Calculated properties

wurtzite gallium mononitride [P6_3mc, no. 186], Mn–vacancy defect pair (Mn(Ga)–Va(Ga)), charge -3, spin 2, about Cs symmetry, nucleus: Ga with 4 N at 1.85 to 1.99 Å, 3.11 Å from the atom with the most spin, mean of 2 alike by DD-PBE0 on HSE06 geometries (remark: may be spin-contaminated; the isotropic part lacks core polarization) -> isotropic hf interaction constant a of ⁶⁹Ga 11.6 MHz, axial hyperfine coupling constant b of ⁶⁹Ga (with A∥ = a + 2b) 0.80 MHz